{"compound": "Ag4In", "space_group": "C2/m", "method": "HSE", "remark": "doubtful: it includes the strain energy of another functional's geometry", "formation energy [eV/atom]": -0.06}
{"compound": "BaRuRhP2", "space_group": "I-4m2, no. 119", "method": "SevenNet-l3i5 (machine-learned potential)", "formation energy [eV/atom]": -1.01}
{"compound": "HgAl4As4Se", "space_group": "R3m, no. 160", "method": "PET-OMat-S (machine-learned potential)", "bulk modulus [GPa]": 62}
{"compound": "LiNa3I4", "space_group": "I-42m", "method": "DD-RSH-CAM", "computed band gap [eV]": 6.60}
{"compound": "HfNb3Ti2N6", "space_group": "P3m1", "method": "PET-OMAD-S (machine-learned potential)", "lowest optical phonon at the zone centre (negative if imaginary) [cm⁻¹]": 75.80}
{"compound": "ScInAlN3", "space_group": "P3m1", "system": "at 8 GPa", "method": "r²SCAN", "volume [Å³/atom]": 10.4}
{"compound": "Cd5HgSe4Te2", "space_group": "P3m1", "method": "HSE", "computed smallest direct gap [eV]": 0.555}
{"compound": "BaAgIn2Ge", "space_group": "Imm2, no. 44", "method": "r²SCAN", "remark": "doubtful: it relaxed to a cell whose proportions differ from the given one's by over 8%", "phonon-limited resistivity at 300 K [μΩ cm]": 41.1}
{"compound": "YAgGa2Al", "space_group": "I-4m2, no. 119", "method": "PET-OMat-S (machine-learned potential)", "bulk modulus [GPa]": 80}
{"compound": "BaPtBiO6", "space_group": "P312, no. 149", "system": "+1% uniaxial deformation along [11-20], cell otherwise fixed", "method": "GGA-PBEsol", "remark": "without LO-TO splitting", "highest zone-center phonon frequency [cm-1]": 626}
{"compound": "SbO2At", "space_group": "Cmcm, no. 63", "method": "HISS", "computed band gap [eV]": 0.00}
{"compound": "ZrTiFeAl3", "space_group": "R3m", "method": "AM05", "net magnetic moment [μB/atom]": 0.25}
{"compound": "Cd2Sc3InO8", "space_group": "R-3m, no. 166", "system": "(0001) in-plane biaxial strain of -3.6%, no out-of-plane cell relaxation", "method": "r2SCAN+D3(BJ)", "lowest optical phonon at the zone centre (negative if imaginary) [cm⁻¹]": 86.66, "mean electronic relative permittivity": 4.162, "long-wavelength refractive index (mean over directions)": 2.040, "birefringence (extraordinary less ordinary index)": 0.039}
{"compound": "CaBi2ZrO6", "space_group": "R3, no. 146", "method": "LDA", "volume [Å³/atom]": 14.5}
{"compound": "Ga2SeS", "space_group": "P3m1", "method": "HSE06+D3", "lowest optical phonon at the zone centre (negative if imaginary) [cm⁻¹]": 12.90}
{"compound": "Mg2Ge2P3Bi", "space_group": "C2, no. 5", "method": "r²SCAN", "density [g/cm³]": 4.200, "mean distance to the nearest neighbour [Å]": 2.434, "lattice constant a [Å]": 12.42, "lattice constant b [Å]": 5.877, "lattice constant c [Å]": 6.052, "β of the conventional cell [°]": 117.5}